Calculations on orthorhombic BiSb$_3$SeTe$_5$ (space group Imm2) with GGA-PBEsol (remark: doubtful: the cell and its end members may not have kept one structure) yield a mixing enthalpy with respect to Imm2 Sb$_4$SeTe$_5$ and Imm2 Bi$_4$SeTe$_5$ of 0.328 meV/atom.